Q: What does transition-state theory on r²SCAN+rVV10 with RPBE's prefactor give for a single Fe adatom at a close-packed step of Ni(100) (remark: this method missed its lab check on barriers; the prefactor is assumed, and may be tenfold off)?
A: The push-out rate per path for descending the step at 25 °C is 0.14 s⁻¹, the push-out rate per path for descending the step at 100 °C is 71 s⁻¹, the push-out rate per path for descending the step at 250 °C is 84000 s⁻¹ and the push-out rate per path for descending the step at 400 °C is 4.2e+06 s⁻¹.

Q: What does r²SCAN+rVV10 give for HNMe2 adsorbed on bare tetragonal W2N(001), of the β-Mo2N type (intact molecule, surface coverage 0.68 nm^-2) (remark: the surface is metastable, as it has a lower form)?
A: The surface distortion energy is 0.12 eV, the molecular deformation energy on adsorption is 0.04 eV, the interaction energy of the strained adsorbate and surface in the distortion/interaction analysis is -1.97 eV and the non-local dispersion part of the adsorption energy is -0.38 eV.